Formula	Space group	Functional	ΔE_mix vs. I4/mmm ZrCu2Si2 and I4/mmm ZrAg2Si2 [meV/atom]
AgCuSi2Zr	F222, orthorhombic	PET-OMAD-S (machine-learned potential)	31.49